Relaxed structures from a DFT study of Si at the Σ11 (332)[1-10] symmetric tilt grain boundary in bcc W

They can include metastable forms and reference structures, such as a clean host or a free molecule. Learned potentials proposed many of the starting structures, and made any amorphous part.

A periodic cell (SiW151), relaxed in r2SCAN with the first 24 atoms held:
152
Lattice="8.9633 5.2552 0 -8.9633 5.2552 0 0 0 26.1958" pbc="T T T"
W 0.105 1.086 0.638
W -4.376 6.341 0.638
W 0.105 6.341 0.638
W 4.587 6.341 0.638
W -6.621 4.921 0.999
W -2.139 4.921 0.999
W 2.342 4.921 0.999
W 6.824 4.921 0.999
W -4.327 3.473 1.905
W 0.154 3.473 1.905
W 4.636 3.473 1.905
W 0.154 8.728 1.905
W -0.154 0.846 24.291
W -4.636 6.1 24.291
W -0.154 6.101 24.291
W 4.327 6.101 24.291
W -2.342 2.294 25.197
W 2.139 2.294 25.197
W -2.342 7.549 25.197
W 2.139 7.549 25.197
W -4.587 3.714 25.558
W -0.105 3.714 25.558
W 4.376 3.714 25.558
W -0.105 8.969 25.558
W -2.095 2.026 2.474
W 2.387 2.025 2.474
W -2.094 7.28 2.473
W 2.387 7.282 2.475
W 0.139 0.588 3.2
W -4.343 5.843 3.199
W 0.138 5.843 3.2
W 4.62 5.842 3.199
W -6.574 4.406 3.831
W -2.092 4.406 3.831
W 2.389 4.404 3.831
W 6.872 4.405 3.832
W -4.334 2.975 4.547
W 0.148 2.976 4.546
W 4.63 2.975 4.545
W 0.146 8.232 4.547
W -2.093 1.536 5.2
W 2.391 1.538 5.204
W -2.097 6.793 5.206
W 2.387 6.792 5.201
W 0.152 0.1 5.883
W 4.631 5.35 5.881
W -4.333 5.356 5.881
W 0.15 5.356 5.882
W -6.574 3.919 6.558
W -2.09 3.92 6.558
W 2.388 3.918 6.562
W -2.091 9.173 6.565
W 0.154 2.482 7.238
W 0.147 7.738 7.238
W 4.633 7.737 7.234
W -4.331 7.738 7.251
W -6.571 6.303 7.933
W -2.098 6.303 7.926
W 2.387 6.301 7.923
W 6.87 6.3 7.92
W -4.334 4.869 8.555
W 0.143 4.863 8.573
W 4.628 4.858 8.569
W 0.155 10.12 8.573
W -2.085 3.427 9.277
W 2.4 3.431 9.303
W -2.093 8.688 9.307
W 2.388 8.683 9.283
W 0.143 1.99 9.911
W -4.329 7.25 9.949
W 0.135 7.245 9.908
W 4.624 7.237 9.9
W -6.547 5.827 10.692
W -2.123 5.825 10.682
W 2.382 5.812 10.653
W 6.87 5.804 10.65
W -4.319 4.326 11.158
W 0.166 4.363 11.186
W 4.642 4.389 11.19
W 0.144 9.616 11.181
W -2.127 2.948 12.107
W 2.305 8.198 12.113
W 2.351 2.885 12.202
W -2.22 8.098 12.336
Si -4.468 6.553 12.424
W 0.089 1.521 12.461
W 0.07 6.763 12.451
W 4.571 6.81 12.467
W -4.616 4.211 13.707
W -0.138 4.206 13.728
W 4.338 4.237 13.7
W -0.144 9.456 13.717
W -6.854 5.617 14.114
W 2.108 5.637 14.125
W 6.594 5.644 14.12
W -2.38 5.656 14.076
W -4.637 7.09 14.882
W -0.183 1.818 14.988
W -0.17 7.078 14.984
W 4.303 7.078 14.994
W 2.084 3.243 15.532
W -2.413 8.508 15.549
W -2.415 3.258 15.556
W 2.07 8.509 15.564
W -4.638 4.703 16.275
W -0.163 4.689 16.279
W 4.325 4.685 16.274
W -0.156 9.944 16.284
W -6.875 6.125 16.897
W -2.411 6.123 16.897
W 2.076 6.116 16.917
W 6.554 6.119 16.915
W -0.16 2.292 17.625
W -4.643 7.549 17.602
W -0.166 7.547 17.627
W 4.318 7.549 17.627
W -2.402 3.726 18.278
W 2.082 3.724 18.273
W -2.403 8.979 18.277
W 2.081 8.982 18.28
W -4.641 5.16 18.953
W -0.163 5.158 18.959
W 4.32 5.153 18.959
W -0.157 10.414 18.959
W 2.084 1.334 19.633
W -2.403 6.588 19.632
W 2.08 6.588 19.638
W 6.563 6.589 19.636
W -4.64 2.764 20.318
W -0.159 2.764 20.317
W 4.322 2.763 20.311
W -0.159 8.019 20.317
W -6.876 4.195 20.997
W -2.396 4.195 20.996
W 2.087 4.194 20.996
W 6.569 4.194 20.996
W -0.154 0.376 21.649
W -4.635 5.63 21.646
W -0.155 5.63 21.647
W 4.328 5.63 21.649
W -2.394 1.799 22.367
W 2.088 1.799 22.363
W -2.394 7.054 22.365
W 2.087 7.054 22.367
W -4.626 3.23 22.999
W -0.144 3.231 22.999
W 4.337 3.229 22.999
W -0.143 8.484 23
W -6.872 4.667 23.72
W -2.39 4.667 23.72
W 2.092 4.665 23.72
W 6.573 4.665 23.721

A periodic cell (SiW151), relaxed in r2SCAN with the first 24 atoms held:
152
Lattice="8.9633 5.2552 0 -8.9633 5.2552 0 0 0 26.1958" pbc="T T T"
W 0.105 1.086 0.638
W -4.376 6.341 0.638
W 0.105 6.341 0.638
W 4.587 6.341 0.638
W -6.621 4.921 0.999
W -2.139 4.921 0.999
W 2.342 4.921 0.999
W 6.824 4.921 0.999
W -4.327 3.473 1.905
W 0.154 3.473 1.905
W 4.636 3.473 1.905
W 0.154 8.728 1.905
W -0.154 0.846 24.291
W -4.636 6.1 24.291
W -0.154 6.101 24.291
W 4.327 6.101 24.291
W -2.342 2.294 25.197
W 2.139 2.294 25.197
W -2.342 7.549 25.197
W 2.139 7.549 25.197
W -4.587 3.714 25.558
W -0.105 3.714 25.558
W 4.376 3.714 25.558
W -0.105 8.969 25.558
W -2.098 2.027 2.474
W 2.384 2.028 2.474
W -2.097 7.283 2.474
W 2.383 7.282 2.472
W 0.132 0.59 3.199
W -4.35 5.844 3.197
W 0.133 5.845 3.198
W 4.614 5.845 3.197
W -6.58 4.408 3.829
W -2.098 4.409 3.83
W 2.385 4.41 3.833
W 6.863 4.409 3.834
W -4.344 2.976 4.545
W 0.138 2.98 4.548
W 4.619 2.978 4.546
W 0.138 8.235 4.549
W -2.103 1.542 5.202
W 2.374 1.541 5.199
W -2.104 6.797 5.199
W 2.373 6.796 5.202
W 0.135 0.105 5.881
W -4.345 5.358 5.878
W 0.139 5.359 5.881
W 4.617 5.358 5.879
W -6.59 3.927 6.56
W -2.104 3.928 6.557
W 2.375 3.926 6.558
W -2.107 9.181 6.558
W 0.14 2.493 7.248
W -4.349 7.744 7.23
W 4.614 7.744 7.228
W 0.123 7.748 7.25
W -6.601 6.307 7.916
W -2.104 6.309 7.916
W 2.367 6.309 7.92
W 6.854 6.311 7.917
W 4.61 4.876 8.549
W -4.353 4.862 8.556
W 0.133 4.868 8.574
W 0.124 10.122 8.573
W -2.109 3.447 9.286
W 2.395 3.453 9.324
W -2.145 8.715 9.325
W 2.366 8.698 9.285
W 0.109 2.001 9.915
W -4.36 7.224 9.885
W 0.131 7.257 9.917
W 4.603 7.26 9.889
W -6.604 5.812 10.637
W -2.112 5.82 10.638
W 2.371 5.82 10.667
W 6.835 5.838 10.67
Si 4.613 4.284 11.057
W -4.348 4.36 11.182
W 0.127 4.38 11.204
W 0.131 9.632 11.205
W -2.187 2.922 12.143
W 2.304 2.922 12.133
W -2.166 8.193 12.115
W 2.344 8.187 12.138
W 4.549 6.671 12.392
W -4.403 6.787 12.433
W 0.072 1.52 12.467
W 0.075 6.781 12.475
W 4.385 4.212 13.572
W -4.586 4.203 13.713
W -0.122 4.179 13.742
W -0.097 9.431 13.748
W -6.826 5.623 14.105
W -2.348 5.622 14.11
W 2.122 5.594 14.082
W 6.658 5.614 14.126
W 4.347 7.072 14.925
W -0.137 1.806 15.005
W -4.63 7.093 14.967
W -0.153 7.055 15.008
W -2.384 3.244 15.567
W 2.113 3.249 15.557
W -2.392 8.507 15.554
W 2.108 8.489 15.555
W 4.347 4.685 16.237
W -4.616 4.683 16.274
W -0.132 4.676 16.293
W -0.127 9.929 16.296
W -6.858 6.113 16.914
W -2.391 6.114 16.914
W 2.11 6.112 16.901
W 6.573 6.11 16.908
W -0.14 2.28 17.634
W -4.622 7.542 17.619
W -0.143 7.536 17.633
W 4.342 7.533 17.614
W -2.385 3.717 18.282
W 2.105 3.721 18.276
W -2.387 8.976 18.276
W 2.105 8.97 18.28
W 4.338 5.149 18.948
W -0.142 5.15 18.962
W -4.625 5.15 18.958
W -0.144 10.405 18.964
W 2.098 1.326 19.639
W -2.387 6.582 19.639
W 2.099 6.582 19.636
W 6.576 6.581 19.638
W -4.627 2.757 20.314
W -0.145 2.759 20.32
W 4.336 2.759 20.315
W -0.146 8.013 20.319
W -6.865 4.19 20.999
W -2.384 4.19 20.998
W 2.099 4.19 20.998
W 6.578 4.189 20.998
W -4.626 5.626 21.649
W 4.337 5.626 21.647
W -0.144 0.371 21.65
W -0.145 5.627 21.651
W -2.388 1.796 22.367
W 2.095 1.796 22.367
W -2.387 7.051 22.368
W 2.095 7.051 22.366
W -4.62 3.227 22.999
W -0.138 3.228 23.001
W 4.344 3.228 23
W -0.138 8.483 23
W -6.868 4.664 23.72
W -2.387 4.664 23.721
W 2.094 4.665 23.72
W 6.576 4.665 23.719

A periodic cell (SiW152), relaxed in r2SCAN with the first 24 atoms held:
153
Lattice="8.9633 5.2552 0 -8.9633 5.2552 0 0 0 26.1958" pbc="T T T"
W 0.105 1.086 0.638
W -4.376 6.341 0.638
W 0.105 6.341 0.638
W 4.587 6.341 0.638
W -6.621 4.921 0.999
W -2.139 4.921 0.999
W 2.342 4.921 0.999
W 6.824 4.921 0.999
W -4.327 3.473 1.905
W 0.154 3.473 1.905
W 4.636 3.473 1.905
W 0.154 8.728 1.905
W -0.154 0.846 24.291
W -4.636 6.1 24.291
W -0.154 6.101 24.291
W 4.327 6.101 24.291
W -2.342 2.294 25.197
W 2.139 2.294 25.197
W -2.342 7.549 25.197
W 2.139 7.549 25.197
W -4.587 3.714 25.558
W -0.105 3.714 25.558
W 4.376 3.714 25.558
W -0.105 8.969 25.558
W -2.102 2.031 2.456
W 2.379 2.028 2.45
W -2.103 7.286 2.458
W 2.38 7.287 2.45
W 0.122 0.595 3.184
W 0.116 5.848 3.176
W 4.61 5.849 3.176
W -4.359 5.851 3.184
W -6.59 4.42 3.803
W -2.109 4.414 3.806
W 2.374 4.412 3.798
W 6.854 4.414 3.807
W -4.355 2.99 4.519
W 0.124 2.985 4.523
W 4.603 2.985 4.522
W 0.121 8.245 4.52
W 2.358 6.81 5.131
W -2.122 1.55 5.171
W 2.358 1.549 5.171
W -2.125 6.804 5.171
W 0.113 0.116 5.848
W -4.361 5.371 5.848
W 0.111 5.368 5.837
W 4.605 5.369 5.839
W -2.132 3.935 6.524
W 2.352 3.93 6.508
W -6.611 3.952 6.518
W -2.131 9.189 6.523
W 0.098 2.494 7.198
W -4.37 7.75 7.199
W 0.094 7.766 7.182
W 4.596 7.765 7.182
W 2.344 6.353 7.761
W -6.62 6.319 7.874
W -2.144 6.318 7.885
W 6.822 6.319 7.887
W -4.378 4.887 8.54
W 0.084 4.881 8.494
W 4.588 4.883 8.498
W 0.086 10.14 8.535
W 2.337 3.437 9.189
W 2.333 8.742 9.212
W -2.149 3.446 9.253
W -2.161 8.701 9.255
W 0.061 7.282 9.846
W 0.099 2.001 9.867
W -4.406 7.265 9.871
W 4.585 7.292 9.859
W 2.322 5.924 10.256
W -2.145 5.824 10.632
W 6.767 5.822 10.631
W -6.649 5.857 10.665
W 0.084 4.328 11.111
W 4.542 4.348 11.143
W -4.399 4.374 11.171
W 0.077 9.6 11.152
W 2.28 8.252 12.033
W -2.236 2.917 12.106
W -2.17 8.161 12.089
W -0.047 1.426 12.421
Si 2.276 5.047 12.367
W -4.425 6.725 12.443
W 0.131 6.73 12.43
W 4.429 6.75 12.438
W 2.199 2.656 12.934
W -4.545 4.156 13.749
W -0.022 4.2 13.723
W -0.091 9.422 13.735
W 4.376 4.173 13.757
W -6.791 5.551 14.19
W -2.299 5.591 14.15
W 6.622 5.596 14.16
W 2.159 5.701 14.588
W -0.098 1.802 14.991
W -4.569 7.035 15.026
W -0.127 7.068 15.019
W 4.417 7.061 15.046
W -2.309 3.239 15.581
W -2.362 8.493 15.589
W 2.139 8.49 15.624
W 2.147 3.196 15.681
W -4.575 4.66 16.323
W -0.105 9.923 16.312
W -0.115 4.663 16.354
W 4.396 4.658 16.37
W -6.83 6.079 16.97
W -2.345 6.095 16.959
W 6.625 6.097 16.956
W 2.129 6.11 17.081
W -0.109 2.266 17.663
W -4.59 7.518 17.673
W -0.126 7.535 17.679
W 4.388 7.534 17.684
W -2.352 3.706 18.326
W -2.351 8.961 18.326
W 2.126 8.964 18.338
W 2.125 3.695 18.358
W -4.597 5.137 18.998
W -0.124 5.136 19.011
W 4.373 5.137 19.015
W -0.116 10.394 18.996
W 2.119 1.313 19.684
W -2.364 6.572 19.676
W 2.118 6.579 19.709
W 6.604 6.572 19.675
W -0.13 2.747 20.35
W 4.359 2.748 20.352
W -4.604 2.752 20.358
W -0.131 8.007 20.357
W -6.848 4.186 21.036
W -2.367 4.181 21.028
W 2.115 4.18 21.042
W 6.598 4.182 21.03
W -0.132 0.364 21.672
W -4.611 5.619 21.673
W -0.133 5.619 21.681
W 4.354 5.618 21.682
W -2.376 1.791 22.391
W 2.104 1.791 22.391
W -2.378 7.046 22.391
W 2.105 7.049 22.399
W -4.608 3.226 23.017
W -0.13 3.224 23.017
W 4.356 3.223 23.018
W -0.129 8.481 23.017
W -6.864 4.662 23.741
W -2.382 4.661 23.741
W 2.099 4.659 23.746
W 6.581 4.661 23.742

A periodic cell (SiW151), relaxed in r2SCAN with the first 24 atoms held:
152
Lattice="8.9633 5.2552 0 -8.9633 5.2552 0 0 0 26.1958" pbc="T T T"
W 0.105 1.086 0.638
W -4.376 6.341 0.638
W 0.105 6.341 0.638
W 4.587 6.341 0.638
W -6.621 4.921 0.999
W -2.139 4.921 0.999
W 2.342 4.921 0.999
W 6.824 4.921 0.999
W -4.327 3.473 1.905
W 0.154 3.473 1.905
W 4.636 3.473 1.905
W 0.154 8.728 1.905
W -0.154 0.846 24.291
W -4.636 6.1 24.291
W -0.154 6.101 24.291
W 4.327 6.101 24.291
W -2.342 2.294 25.197
W 2.139 2.294 25.197
W -2.342 7.549 25.197
W 2.139 7.549 25.197
W -4.587 3.714 25.558
W -0.105 3.714 25.558
W 4.376 3.714 25.558
W -0.105 8.969 25.558
W -2.094 2.035 2.47
W 2.387 2.035 2.469
W -2.095 7.288 2.468
W 2.387 7.29 2.471
W 0.14 0.599 3.193
W -4.344 5.854 3.194
W 0.14 5.854 3.194
W 4.618 5.854 3.193
W -6.573 4.421 3.823
W -2.092 4.42 3.824
W 2.389 4.421 3.823
W 6.872 4.422 3.82
W -4.334 2.995 4.541
W 0.147 2.995 4.541
W 4.629 2.995 4.539
W 0.147 8.25 4.537
W -2.095 1.56 5.188
W 2.387 1.561 5.192
W -2.095 6.814 5.186
W 2.387 6.815 5.193
W 0.152 0.129 5.869
W -4.334 5.379 5.869
W 0.151 5.38 5.87
W 4.629 5.383 5.868
W -6.57 3.949 6.548
W 2.386 3.949 6.549
W -2.093 9.209 6.535
W -2.092 3.948 6.55
W 0.148 2.517 7.229
W -4.337 7.771 7.217
W 0.153 7.772 7.215
W 4.631 7.771 7.228
W -6.571 6.34 7.917
W -2.093 6.333 7.893
W 2.382 6.338 7.914
W 6.868 6.341 7.906
W 0.158 10.164 8.545
W -4.338 4.901 8.559
W 0.148 4.899 8.561
W 4.616 4.905 8.55
W -2.088 8.744 9.216
W -2.095 3.473 9.275
W 2.381 3.47 9.28
W 2.397 8.728 9.278
W 0.138 2.047 9.911
W -4.33 7.296 9.885
W 0.138 7.301 9.881
W 4.618 7.297 9.907
W 6.865 5.843 10.619
W -2.092 5.882 10.614
W -6.568 5.858 10.66
W 2.369 5.858 10.653
W -4.32 4.435 11.197
W 0.144 4.439 11.208
W 4.632 4.416 11.171
W 0.16 9.685 11.169
Si -2.124 8.367 11.842
W 2.359 2.928 12.099
W -2.155 2.983 12.092
W 2.307 8.181 12.103
W 0.072 1.555 12.468
W 4.592 6.796 12.463
W -4.297 6.857 12.473
W -0.024 6.859 12.462
W -4.63 4.163 13.722
W -0.099 4.151 13.74
W 4.375 4.173 13.74
W -0.182 9.373 13.714
W -2.371 5.516 14.135
W -6.862 5.581 14.083
W 2.121 5.6 14.087
W 6.597 5.629 14.164
W -0.164 1.759 15.012
W -4.651 7.022 15.003
W -0.169 6.995 15.039
W 4.3 7.034 15.005
W -2.403 3.217 15.566
W 2.087 3.212 15.567
W -2.407 8.458 15.581
W 2.062 8.472 15.562
W -4.645 4.644 16.294
W -0.146 4.634 16.305
W 4.322 4.648 16.298
W -0.153 9.892 16.292
W -6.887 6.077 16.922
W -2.408 6.074 16.93
W 2.082 6.08 16.93
W 6.559 6.079 16.933
W -0.159 2.25 17.642
W -4.645 7.505 17.64
W -0.16 7.504 17.649
W 4.32 7.511 17.638
W -2.399 3.689 18.294
W 2.084 3.688 18.294
W -2.4 8.943 18.283
W 2.081 8.945 18.293
W -4.643 5.124 18.97
W -0.159 5.123 18.973
W 4.322 5.124 18.974
W -0.158 10.378 18.97
W 2.082 1.303 19.649
W 2.084 6.559 19.649
W -2.4 6.557 19.652
W 6.563 6.557 19.651
W -4.64 2.738 20.328
W -0.158 2.737 20.329
W 4.324 2.738 20.327
W -0.16 7.994 20.328
W -6.876 4.172 21.006
W -2.395 4.173 21.006
W 2.087 4.172 21.007
W 6.57 4.172 21.007
W -0.153 0.356 21.657
W -4.636 5.611 21.657
W -0.152 5.611 21.658
W 4.327 5.611 21.657
W -2.393 1.784 22.374
W 2.088 1.784 22.373
W -2.394 7.038 22.373
W 2.088 7.039 22.373
W -4.625 3.219 23.003
W -0.144 3.22 23.003
W 4.338 3.22 23.003
W -0.143 8.475 23.004
W -6.871 4.657 23.728
W -2.39 4.658 23.728
W 2.092 4.657 23.729
W 6.574 4.657 23.727

A periodic cell (SiW151), relaxed in r2SCAN with the first 24 atoms held:
152
Lattice="8.9633 5.2552 0 -8.9633 5.2552 0 0 0 26.1958" pbc="T T T"
W 0.105 1.086 0.638
W -4.376 6.341 0.638
W 0.105 6.341 0.638
W 4.587 6.341 0.638
W -6.621 4.921 0.999
W -2.139 4.921 0.999
W 2.342 4.921 0.999
W 6.824 4.921 0.999
W -4.327 3.473 1.905
W 0.154 3.473 1.905
W 4.636 3.473 1.905
W 0.154 8.728 1.905
W -0.154 0.846 24.291
W -4.636 6.1 24.291
W -0.154 6.101 24.291
W 4.327 6.101 24.291
W -2.342 2.294 25.197
W 2.139 2.294 25.197
W -2.342 7.549 25.197
W 2.139 7.549 25.197
W -4.587 3.714 25.558
W -0.105 3.714 25.558
W 4.376 3.714 25.558
W -0.105 8.969 25.558
W -2.097 2.032 2.474
W 2.385 2.031 2.472
W -2.097 7.287 2.467
W 2.384 7.288 2.471
W 0.134 0.595 3.195
W 0.132 5.85 3.196
W -4.346 5.85 3.196
W 4.615 5.85 3.196
W -6.578 4.415 3.827
W -2.097 4.418 3.829
W 2.385 4.416 3.828
W 6.866 4.415 3.825
W -4.343 2.989 4.544
W 0.14 2.989 4.544
W 4.621 2.988 4.543
W 0.14 8.244 4.543
W -2.103 1.555 5.198
W 2.377 1.552 5.193
W -2.102 6.808 5.196
W 2.38 6.807 5.193
W 0.138 0.119 5.873
W -4.342 5.372 5.871
W 0.139 5.372 5.871
W 4.623 5.374 5.873
W -2.104 9.198 6.548
W -6.579 3.942 6.56
W -2.104 3.937 6.554
W 2.373 3.94 6.56
W 0.138 2.504 7.23
W -4.347 7.762 7.224
W 0.139 7.763 7.221
W 4.616 7.759 7.231
W -6.59 6.324 7.908
W -2.107 6.326 7.913
W 2.373 6.324 7.906
W 6.854 6.326 7.918
W -4.336 4.894 8.559
W 0.12 4.893 8.555
W 4.612 4.892 8.56
W 0.131 10.148 8.559
W -2.109 3.472 9.293
W 2.38 3.454 9.281
W -2.11 8.705 9.266
W 2.363 8.709 9.283
W 0.129 2.023 9.905
W -4.349 7.28 9.89
W 0.119 7.282 9.881
W 4.594 7.281 9.904
W -6.583 5.834 10.635
W 2.349 5.836 10.638
W 6.846 5.853 10.638
Si -2.114 5.893 10.667
W -4.347 4.394 11.175
W 0.125 4.386 11.182
W 4.61 4.406 11.181
W 0.136 9.652 11.183
W 2.332 2.939 12.12
W -2.161 2.962 12.084
W 2.302 8.19 12.148
W -2.158 8.27 12.093
W -4.327 6.784 12.43
W -0.006 6.756 12.404
W 0.095 1.524 12.457
W 4.554 6.785 12.457
W -4.576 4.173 13.72
W -0.107 4.153 13.735
W 4.366 4.17 13.725
W -0.11 9.415 13.724
W -6.827 5.585 14.094
W 2.134 5.602 14.095
W 6.618 5.588 14.088
W -2.343 5.578 14.165
W -0.153 1.774 15.003
W -4.64 7.035 14.984
W -0.132 7.033 14.98
W 4.333 7.041 15
W -2.382 3.217 15.575
W 2.095 3.218 15.562
W -2.385 8.474 15.556
W 2.102 8.477 15.568
W -4.622 4.657 16.287
W -0.13 4.658 16.291
W 4.344 4.656 16.283
W -0.136 9.909 16.286
W -6.869 6.09 16.918
W -2.385 6.09 16.909
W 2.099 6.09 16.919
W 6.575 6.088 16.918
W -0.143 2.261 17.637
W -4.626 7.517 17.632
W -0.143 7.518 17.631
W 4.337 7.516 17.636
W -2.384 3.699 18.286
W 2.099 3.699 18.287
W -2.385 8.953 18.285
W 2.097 8.954 18.288
W -4.627 5.134 18.964
W -0.146 5.134 18.965
W 4.336 5.133 18.965
W -0.146 10.387 18.964
W 2.095 1.311 19.644
W -2.387 6.566 19.644
W 2.094 6.566 19.644
W 6.576 6.566 19.645
W -4.629 2.745 20.324
W -0.148 2.745 20.323
W 4.334 2.744 20.323
W -0.148 8 20.322
W -6.867 4.179 21.001
W -2.386 4.179 21.003
W 2.096 4.179 21.002
W 6.579 4.178 21.001
W -0.146 0.361 21.653
W -4.628 5.617 21.653
W -0.145 5.617 21.653
W 4.336 5.616 21.653
W -2.388 1.788 22.371
W 2.093 1.788 22.371
W -2.388 7.043 22.369
W 2.093 7.043 22.371
W -4.62 3.222 23.002
W -0.138 3.223 23.002
W 4.343 3.222 23.001
W -0.138 8.478 23.001
W -6.869 4.66 23.724
W -2.387 4.661 23.723
W 2.095 4.66 23.724
W 6.576 4.66 23.725

A periodic cell (SiW152), relaxed in r2SCAN with the first 24 atoms held:
153
Lattice="8.9633 5.2552 0 -8.9633 5.2552 0 0 0 26.1958" pbc="T T T"
W 0.105 1.086 0.638
W -4.376 6.341 0.638
W 0.105 6.341 0.638
W 4.587 6.341 0.638
W -6.621 4.921 0.999
W -2.139 4.921 0.999
W 2.342 4.921 0.999
W 6.824 4.921 0.999
W -4.327 3.473 1.905
W 0.154 3.473 1.905
W 4.636 3.473 1.905
W 0.154 8.728 1.905
W -0.154 0.846 24.291
W -4.636 6.1 24.291
W -0.154 6.101 24.291
W 4.327 6.101 24.291
W -2.342 2.294 25.197
W 2.139 2.294 25.197
W -2.342 7.549 25.197
W 2.139 7.549 25.197
W -4.587 3.714 25.558
W -0.105 3.714 25.558
W 4.376 3.714 25.558
W -0.105 8.969 25.558
W 2.378 2.002 2.447
W 2.379 7.269 2.447
W -2.103 2.007 2.452
W -2.103 7.262 2.451
W 0.124 0.567 3.186
W -4.358 5.821 3.185
W 0.122 5.827 3.181
W 4.608 5.827 3.181
W -6.588 4.377 3.814
W -2.107 4.377 3.812
W 2.376 4.384 3.778
W 6.859 4.377 3.812
W -4.354 2.94 4.522
W 0.12 2.939 4.513
W 4.613 2.94 4.514
W 0.124 8.195 4.521
W -2.123 1.492 5.174
W 2.362 1.489 5.164
W -2.12 6.745 5.173
W 2.363 6.766 5.17
W 0.113 5.314 5.835
W 4.611 5.315 5.835
W -8.847 5.298 5.853
W -4.356 5.3 5.853
W 2.357 3.899 6.426
W -2.133 3.86 6.536
W -2.126 9.115 6.537
W 2.356 9.118 6.53
W 0.098 2.412 7.158
W -4.359 7.671 7.163
W 0.102 7.668 7.197
W 4.599 7.673 7.207
W -6.609 6.219 7.851
W -2.14 6.219 7.9
W 6.827 6.22 7.9
W 2.353 6.267 7.865
W -4.392 4.775 8.533
W 0.08 4.79 8.503
W 4.598 4.805 8.516
W 0.112 10.018 8.524
W 2.343 3.438 8.935
W -2.123 3.329 9.282
W -2.177 8.582 9.276
W 2.333 8.618 9.33
W 0.091 1.819 9.768
W -4.387 7.102 9.805
W 0.095 7.085 9.818
W 4.585 7.128 9.848
W -2.147 5.648 10.714
W 2.297 5.73 10.668
W 6.747 5.658 10.728
Si 2.303 2.433 11.005
W -4.367 4.182 11.112
W 0.172 4.17 11.09
W 4.455 4.202 11.099
W -0.053 9.368 11.076
W -6.755 5.291 11.602
W -0.002 1.538 12.377
W -0.082 6.74 12.394
W 4.426 6.718 12.413
W -4.592 6.767 12.411
W -2.299 2.883 12.775
W -2.34 8.15 12.791
W 2.181 8.12 12.809
W 2.16 2.992 13.254
W -4.581 4.318 13.695
W 4.419 4.337 13.727
W -0.128 4.352 13.693
W -0.087 9.602 13.656
W -2.366 5.767 14.233
W 6.657 5.77 14.231
W -6.813 5.737 14.346
W 2.141 5.773 14.271
W -0.118 1.931 15.009
W -4.561 7.178 15.029
W -0.1 7.195 14.963
W 4.389 7.185 14.979
W -2.346 3.353 15.614
W -2.333 8.608 15.613
W 2.135 8.594 15.627
W 2.13 3.364 15.749
W -4.588 4.769 16.333
W -0.125 4.785 16.336
W 4.391 4.784 16.344
W -0.106 10.028 16.321
W -6.835 6.19 17.015
W -2.347 6.201 16.976
W 2.13 6.205 16.986
W 6.614 6.2 16.976
W -0.124 2.367 17.675
W -4.588 7.622 17.68
W -0.114 7.625 17.655
W 4.367 7.623 17.659
W -2.36 3.79 18.331
W -2.355 9.046 18.33
W 2.122 9.041 18.339
W 2.122 3.796 18.367
W -4.597 5.215 19.006
W -0.123 5.22 19.01
W 4.366 5.22 19.013
W 8.84 5.215 19.003
W -2.366 1.387 19.68
W 2.116 1.385 19.695
W -2.365 6.643 19.681
W 2.115 6.646 19.685
W -4.61 2.809 20.35
W -0.13 8.064 20.347
W -0.133 2.809 20.357
W 4.356 2.809 20.358
W -6.851 4.234 21.034
W -2.369 4.233 21.034
W 2.113 4.236 21.044
W 6.596 4.234 21.034
W -0.134 0.406 21.677
W -4.612 5.661 21.678
W -0.135 5.663 21.675
W 4.35 5.664 21.676
W -2.379 1.827 22.392
W 2.103 1.826 22.395
W -2.377 7.082 22.392
W 2.103 7.083 22.392
W -4.611 3.248 23.019
W -0.13 3.248 23.02
W 4.353 3.248 23.02
W -0.13 8.503 23.019
W -6.865 4.678 23.739
W -2.384 4.679 23.739
W 2.099 4.679 23.739
W 6.58 4.68 23.738
